DFT results

formula, space group, system, method, remark, result
IrKTe2, R-3m, -, DD-r2SCANH, -, calculated minimum direct band gap 1.678 eV
SiGe4, R-3m, at 4.5 GPa, mBJ, -, me* 0.29 m0
ordered Sn0.1Ge0.1Si0.8, Imm2, -, PET-MAD-S 1.6 (machine-learned potential), -, Debye temperature from elastic constants 460.8 K
BNH2, P4_32_12, at 1 GPa, HISS, -, calculated minimum direct band gap 7.230 eV; hole effective mass (harmonic mean over directions) 5.209 m0
Pd2BaS4, P2_1/m, -0.8% (001) biaxial strain, HSE06 hybrid DFT, -, calculated minimum direct band gap 1.868 eV
In2Sb4O8BrCl, I4/mmm, -, DFT-LDA, doubtful: it includes the strain energy of another functional's geometry, ΔEf -1.63 eV/atom
Sn5MgO6, P4mm, -, DFT-LDA, doubtful: it includes the strain energy of another functional's geometry, ΔEf -1.53 eV/atom
Ni3Y2, Cmce, -, HSE06 hybrid DFT, -, ΔEf -0.38 eV/atom
2H-YCuO2, P63/mmc, +2.4% biaxial strain in the (10-10) plane, G0W0+BSE, -, binding energy of the lowest zero-momentum exciton 1.059 eV; refractive index n at 589 nm with electron-hole interaction 2.222
SnAlFe6, P4/mmm, -, PBEsol+DMFT, -, largest long-lived d-shell local moment in the paramagnetic state 2.399 μB; max. d-shell μ_inst 2.649 μB
Hf2Ag, Cmmm, -, HSE06 hybrid DFT, -, N(E) within ~0.2 eV of EF 1.020 states/eV per atom
Ni9Fe7, I4/mmm, -, DFT (PBEsol), not the ground state; doubtful: it relaxed to a cell whose proportions differ from the given one's by over 8%, atomic volume 10.6 Å³ per atom
InTa4MgC2, P-6m2, -, WC, -, N(E) within ~0.2 eV of EF 0.420 states/eV per atom
TlSnAgS3, Cmcm, "(001) in-plane biaxial strain of +1.6%, no out-of-plane cell relaxation", DFT (PBEsol), -, absorption edge at α = 10 μm⁻¹ 1.464 eV; reflectance (589 nm) 44.92 %; index of refraction at 589 nm 4.516; index of refraction at 193 nm 1.342; optical constant k at λ = 193 nm 1.879
Sr2GeO4, Fddd, -, DFT (PBEsol), doubtful, hole effective mass (harmonic mean over directions) 1.789 m0
PtSn2VSe8, P-3m1, -, rev-vdW-DF2, -, ΔEf -0.39 eV/atom
PtTi3S6Se2, P3m1, -, vdW-DF-C09, -, calculated Eg 0.00 eV
VAl2Mo2C5, R3m, -, DFT (PBEsol), -, calculated Eg 0.00 eV
Sn6Au3Pd, P3m1, -, TASK, -, calculated Eg 0.00 eV
Ir3Pt4, Imm2, -, SevenNet-0 (machine-learned potential), without LO-TO splitting, highest phonon wavenumber at q = 0 (without LO–TO splitting) 140 1/cm
Cu3Cr, I4/mmm, -, DFT (PBEsol), not the ground state, crystal density 8.300 g/cc; average nearest-neighbour interatomic distance 2.560 Å; lattice constant a 3.685 Å; c-axis lattice parameter 14.30 Å; average Cu-site bond length (12 nearest neighbors) 2.580 Å
Nb2MnPt9, P4/mmm, -, DFT (PBEsol), -, magnetic moment 0.42 μ_B/atom
RuBaSbO6, P312, -, DFT-LDA, -, N(E) within ~0.2 eV of EF 0.404 states/eV per atom; spin polarisation near the Fermi level 55.96 %; max. atomic spin moment ms 1.637 μB
Ti5Mo, P6/mmm, -, DFT-LDA, -, N(E) within ~0.2 eV of EF 1.192 states/eV per atom
TaMnIrRh, I-4m2, -, DFT (PBEsol), -, N(E) within ~0.4 eV of EF 0.833 states/eV per atom; Hill shear modulus 120.2 GPa; Young's modulus (Voigt–Reuss–Hill average) 309.4 GPa; max. atomic spin moment ms 2.650 μB; ν_VRH 0.287; polycrystalline longitudinal sound velocity 5.086 km s⁻¹
AgW, Pm-3m, at 9 GPa, r2SCAN meta-GGA, -, N(E) within ~0.2 eV of EF 1.142 states/eV per atom; average electron speed at the Fermi level 4.068 10⁵ m/s
Ga2In2As3Sb, P3m1, -, HSE06 hybrid DFT, -, atomic volume 27.2 Å³ per atom
NbTaCs6Se8, P-43m, keeping the Cs6TaNbPo8 lattice, HSE06 hybrid DFT, -, calculated minimum direct band gap 2.904 eV; median ħω of optical transitions 6.081 eV
Ge5Si4C3, Pm, -, HSE06 hybrid DFT, doubtful: it includes the strain energy of another functional's geometry, ΔEf 0.43 eV/atom
CrMnSe4, C2/m, -, PBEsol+DMFT, -, calculated Eg 0.00 eV
Cr5CsSe8, C2/m, at 0.5 GPa, DFT (PBEsol), -, magnetic moment 1.07 μ_B/atom
CdZn2Y2, P4/mbm, -, DFT (PBEsol), doubtful, N(E) within ~0.2 eV of EF 0.896 states/eV per atom